Simulation summary

With PBEsol+D3(BJ), we obtain for Al2As6GaIn3 [P-4m2, No. 115] (remark: doubtful: it includes the strain energy of another functional's geometry) a ΔEf of -0.21 eV per atom. With PET-OMAD-S (machine-learned potential), we obtain for Hg3MgS3Se [R3m, No. 160] a ΔEf of -0.49 eV per atom. With PET-MAD-S 1.6 (machine-learned potential), we obtain for BaF4Sr [P4/nmm, No. 129] ((2+2) SL) a ΔEf of -4.24 eV per atom. With DFT-LDA, we obtain for HfIrLiSn [F-43m, No. 216] a ΔEf of -0.79 eV per atom. With r2SCAN meta-GGA, we obtain for RuPSe [P21/c] a ΔEf of -0.54 eV per atom. With DFT (PBEsol), we obtain for Ag2MgTe2 [P-3m1, No. 164] a ΔEf of -0.33 eV per atom. Calculations on In3Mg [I4/mmm, No. 139] with PET-OMAD-S (machine-learned potential) yield a ΔEf of -0.06 eV per atom. Calculations on Al2BaTe4 [P4/nbm, No. 125] with PET-OMAD-S (machine-learned potential) yield a ΔEf of -0.86 eV per atom. Calculations on AgCu2Hf3 [P4/mmm, No. 123] with TM yield a ΔEf of -0.01 eV per atom. With PET-MAD-S 1.6 (machine-learned potential), we obtain for BaF6Ge2 [Immm, No. 71] a ΔEf of -2.69 eV per atom. Calculations on ZrHfZn [I4mm] with r2SCAN meta-GGA yield a ΔEf of -0.20 eV per atom. With RPA@r2SCAN, we obtain for InSBr [P3m1] a ΔEf of -0.95 eV per atom. Calculations on Al6Pt4RhRu [I4/mmm, No. 139] with PET-OMat-S (machine-learned potential) yield a ΔEf of -0.95 eV per atom. With HSE06 hybrid DFT, we obtain for YWN3 [P21/m] (remark: doubtful: it includes the strain energy of another functional's geometry) a ΔEf of -1.03 eV per atom. With PET-OMat-S (machine-learned potential), we obtain for Fe6GeNi3Si2 [Imm2, No. 44] a ΔEf of -0.25 eV per atom. With r2SCAN meta-GGA, we obtain for Ge2SiSnTe8 [P-4, No. 81] (remark: doubtful: it relaxed to a cell whose proportions differ from the given one's by over 8%) a ΔEf of -0.08 eV per atom. With DFT (PBEsol), we obtain for Al3IrPtRh [P4mm, No. 99] a ΔEf of -0.99 eV per atom. With OFR2, we obtain for AlAuCa [P-62m, No. 189] a ΔEf of -0.66 eV per atom. Calculations on Ag4AuSn [C2, No. 5] with HSE06 hybrid DFT yield a ΔEf of -0.05 eV per atom. Calculations on Ta3NbS8 [R-3m] with HSE06+D3(BJ) yield a ΔEf of -1.24 eV per atom. With r2SCAN+SOC, we obtain for Ge2Pt4Zn [P4/mmm, No. 123] (remark: doubtful: it includes the strain energy of another functional's geometry) a ΔEf of -0.30 eV per atom. With PET-OMat-S (machine-learned potential), we obtain for CdSiSr [P63/mmc, No. 194] a ΔEf of -0.35 eV per atom. With HSE06 hybrid DFT, we obtain for Ge2Si4Ta3 [C222, No. 21] a ΔEf of -0.44 eV per atom. Calculations on Zr2Zn2Ag2InAl [P-4m2] with HSE06 hybrid DFT (remark: doubtful: it includes the strain energy of another functional's geometry) yield a ΔEf of -0.12 eV per atom. Calculations on Al4As4InP [R3m, No. 160] with SevenNet-l3i5 (machine-learned potential) yield a ΔEf of -0.45 eV per atom. With r2SCAN meta-GGA, we obtain for As2Li2MgZn [P-4m2, No. 115] a ΔEf of -0.68 eV per atom. With DFT (PBEsol), we obtain for As2KMg2Rb [P4mm, No. 99] a ΔEf of -0.67 eV per atom. Calculations on HgPb3Se3Te [R3m, No. 160] with DFT (PBEsol) yield a ΔEf of -0.30 eV per atom. With r2SCAN+D3(BJ), we obtain for AlB2Ga2N5 [Cm, No. 8] a ΔEf of -0.89 eV per atom. Calculations on S3Se3Y4 [Pmc21, No. 26] with TM (remark: doubtful: it includes the strain energy of another functional's geometry) yield a ΔEf of -2.10 eV per atom. With MACE-MPA-0 (machine-learned potential), we obtain for O6PbSe2 [P21/c, No. 14] a ΔEf of -0.97 eV per atom. Calculations on H4SeY2 [R-3m, No. 166] with MACE-MPA-0 (machine-learned potential) yield a ΔEf of -1.04 eV per atom.